According to MACE-MPA-0 (machine-learned potential), the YAu2In(10-10) surface (P6_3/mmc) (12.2 Å thick layer) has an E_surf of 1.09 J/m^2.
According to PBEsol, the Ba2AuP(110) surface (Fm-3m) (16.5 Å thick layer) has an E_surf of 0.55 J/m^2.
At the r2SCAN level, the Ti2TaMn3(110) surface (P4/mmm) (6.3 Å thick layer) (remark: doubtful) shows an E_surf of 2.11 J/m^2.
According to HISS, the Be2HgZnTe4(11-20) surface (P3m1) (10.4 Å thick layer) (remark: doubtful: it includes the strain energy of another functional's geometry) has an E_surf of 0.15 J/m^2.
At the r2SCAN level, the rutile vanadium dioxide(101) surface (7.2 Å thick layer) shows an E_surf of 1.05 J/m^2.
At the HSE06 level, the AuAl8(110) surface (I4/mmm) (12.0 Å thick layer) (remark: doubtful: it includes the strain energy of another functional's geometry) shows an E_surf of 1.00 J/m^2.
According to HSE06, the (100) surface of HgZn4STe4 (Imm2) (8.5 Å film) has an E_surf of 0.24 J/m^2.
At the HSE06 level, the Y2Pt4InAl(10-10) surface (P-3m1) (7.7 Å thick layer) (remark: doubtful: it includes the strain energy of another functional's geometry) shows an E_surf of 1.73 J/m^2.
At the r2SCAN level, the Hf2Sn(001) surface (I4/mmm) (19.2 Å thick layer) shows an E_surf of 2.82 J/m^2.
At the HISS level, the (100) surface of LaPtGe3 (P2/m) (8.5 Å film) (remark: doubtful: it includes the strain energy of another functional's geometry) shows an E_surf of 1.15 J/m^2.
At the r2SCAN level, the V2MoCr(110) surface (Fm-3m) (10.5 Å thick layer) shows an E_surf of 2.97 J/m^2.
At the PBEsol level, the Ca3Zn4(010) surface (Immm) (6.6 Å thick layer) shows an E_surf of 0.88 J/m^2.
According to r2SCAN+rVV10, the HfTiMnRh(110) surface (P4mm) (6.5 Å thick layer) (remark: doubtful) has an E_surf of 2.35 J/m^2.
At the r2SCAN+rVV10 level, the Ni8Sn2Sb(001) surface (Immm) (10.9 Å thick layer) shows an E_surf of 2.26 J/m^2.
According to LAK, the NaICl2(10-10) surface (P6_3/mmc) (11.4 Å thick layer) (remark: doubtful: it includes the strain energy of another functional's geometry) has an E_surf of 0.13 J/m^2.
According to r2SCAN+SOC, the Ti3W4(0001) surface (R-3m) (6.3 Å thick layer) has an E_surf of 3.50 J/m^2.
According to r2SCAN, the CrB-type nickel monoboride(001) surface (5.9 Å thick layer) has an E_surf of 2.69 J/m^2.
According to r2SCAN+rVV10, the (101) surface of Nb5VW4 (P4/mmm) (6.3 Å film) has an E_surf of 3.66 J/m^2.
According to r2SCAN, the (100) surface of Sc2Zn2Sn (P4/mbm) (6.8 Å film) has an E_surf of 1.27 J/m^2.
At the LDA level, a (010) slab of orthorhombic gersdorffite (nickel sulfarsenide) (11.2 Å thick layer) (remark: doubtful: it includes the strain energy of another functional's geometry) shows an E_surf of 1.05 J/m^2.
At the PBEsol level, the U2Pt2In(100) surface (P4/mbm) (11.5 Å thick layer) (remark: not the ground state) shows an E_surf of 1.83 J/m^2.
At the PET-OMat-S (machine-learned potential) level, the VMoN(100) surface (P4/nmm) (7.2 Å thick layer) shows an E_surf of 2.28 J/m^2.
At the PBEsol level, the HfZr2(10-11) surface (P6/mmm) (10.0 Å thick layer) shows an E_surf of 1.98 J/m^2.
According to PET-OMAD-S (machine-learned potential), the Ag7Cu3(101) surface (P4/mmm) (8.5 Å thick layer) has an E_surf of 1.35 J/m^2.